Calculated properties

Formula & Space group & Case & Method & Remark & Result \\
\hline
niobium arsenide & I4$_1$md, No. 109 & substrate-free layer, 1.77 nm thick, parallel to the (001) plane, 12 atomic layers, unlike faces with the top one Nb-terminated, with 8.3 F atoms/nm² adsorbed in an ordered layer on the top face, 300 K, current along the less conductive in-plane <100> axis & RPBE on rescaled r²SCAN geometries & not checked against measurements & conductance per unit width in the ballistic limit (Fermi energy shifted by -0.2 eV) 6.66 G₀/nm; conductance per unit width in the ballistic limit (Fermi energy shifted by -0.1 eV) 5.52 G₀/nm; conductance per unit width in the ballistic limit (Fermi energy shifted by +0.1 eV) 3.78 G₀/nm; conductance per unit width in the ballistic limit (Fermi energy shifted by +0.2 eV) 3.35 G₀/nm \\
Al substituting for Si at the (113) twin boundary in C54 TiSi2 & - & 1.4 solute atoms per nm², with a the shortest axis and c the longest & r2SCAN & not checked against measurements & segregation energy relative to the equivalent site in bulk TiSi$_2$ (negative if bound), most stable site -0.69 eV \\
[1-10] asymmetric tilt boundary Σ9 (5 5 11)/(1 1 13) in fcc-Cu & - & - & PBEsol & the same calculation in r2SCAN missed its lab check; may depend on the cell's size & E$_{GB}$ 0.710 J m-2 \\
quartz (silica) & P3$_2$21, No. 154 & $\mathrm{C_{O}}$–$\mathrm{N_{O}}$ center, charge 0, C1 symmetry, local vibrational mode: the 2nd highest of 2, shared by the defect's C and N, in a phonon gap & HSE06 at r²SCAN's lattice & its lab check passed, but had no case like this & harm. freq. 965 cm⁻¹ \\
an isolated pair of neutral Cr and Kr atoms & - & lowest electronic state found, classical scattering by the repulsive part of the potential, by centre-of-mass energy & scalar-relativistic Hartree-Fock & not checked against measurements & transport cross section at 100 eV 4.19 Å²; transport cross section at 300 eV 2.49 Å²; transport cross section at 1000 eV 1.28 Å²; transport cross section at 3000 eV 0.627 Å² \\
low-density amorphous InGaZnO$_4$ (4.75 g/cm³) & - & O atom (bonded to 3 In; 2.94 Å from the defect) at an O vacancy holding two H (charge 0; as two H on metals; the missing O was bonded to 2 In, 1 Ga and 1 Zn; nearest metals In at 2.0 Å, Ga at 2.3 Å, In at 2.5 Å, Zn at 2.5 Å and Zn at 3.4 Å) & r2SCAN & such values missed their lab check; a learned potential made the glass & ¹⁷O QCC (C_Q) 5.52 MHz; quadrupole asymmetry parameter η 0.73 \\
F-terminated Si(100)-(2×1) (one F per dimer atom) & - & N atom (bonded to H and 2 C, and to Si of the surface) of intact adsorbed HNMe2, coverage 0.85 per nm² & r²SCAN on r²SCAN+rVV10 geometries & - & atoms-in-molecules (AIM) charge on N in the ground state -1.27 e; q$_{Bader}$(N) with the core hole (hole charge included) -1.26 e; Bader electron gain ΔN of the adsorbate in response to core ionization (overestimates the transferred charge) 0.22 \\
magnesium oxide & - & point defect $\mathrm{Sr_{Mg}}$, neutral, 1e20 defects/cm³ & HSE06 (partly with r²SCAN force constants) + T-matrix and Boltzmann transport & the same calculation in r2SCAN missed its lab check & κ$_L$ at 200 K 57.8 W/(m·K); κ$_L$ at 400 K 30.6 W/(m·K); κ$_L$ at 600 K 20.4 W/(m·K) \\
the gas-phase ion-pair formation e⁻ + IrCl(NH2) → Ir(NH2)⁺ + Cl⁻ + e⁻ & - & - & CCSD(T)//ωB97X-D3(BJ) & not checked against measurements; a ground state's spin is unsure; spin-contaminated & thermochemical onset at 0 K 8.51 eV \\
ruthenium (0001) surface & P6$_3$/mmc, No. 194 & - & rev-vdW-DF2 & not checked against measurements & surface formation energy 2.98 J m-2 \\
α-silicon nitride & P31c, No. 159 & point defect $\mathrm{Be_{Si}}$, on the 6c site with 4 N neighbours at a mean 1.73 Å & r2SCAN & - & nearest-neighbour Be–N distance, charge state 0 1.70 Å; distance of the Be atom from the lattice site, charge 0 0.02 Å; nearest-neighbour Be–N distance, charge state -1 1.71 Å; distance of the Be atom from the lattice site, charge -1 0.05 Å; nearest-neighbour Be–N distance, charge state -2 1.72 Å; distance of the Be atom from the lattice site, charge -2 0.01 Å \\
otherwise clean Si(001)-2×1 with one Ge atom substituted at the nearest equivalent top-layer site that is not bonded to the site & - & reaction SiH2Cl* → SiHCl* + H* (decomposition of an adsorbed fragment; the group's H moves to a surface Si atom that is three or more bonds from its site, and its Si atom bonds to a surface Ge atom that is two bonds from its site) at the two atoms of one dimer (Si-SiH2Cl and Si-Cl), 2.36 nm² cell & transition-state theory on rev-vdW-DF2//r²SCAN+rVV10 & r2SCAN+rVV10 missed its lab check on barriers; a bare dimer is flat rather than buckled in some state; a spin crossing wasn't calculated; a structure isn't fully relaxed & log₁₀ of the first-order rate constant for barrier crossing at 400 °C, in s⁻¹ 6.2; log₁₀ of the first-order rate constant for barrier crossing at 600 °C, in s⁻¹ 7.8; log₁₀ of the first-order rate constant for barrier crossing at 800 °C, in s⁻¹ 8.7; log₁₀ of the first-order rate constant for barrier crossing at 1000 °C, in s⁻¹ 9.4 \\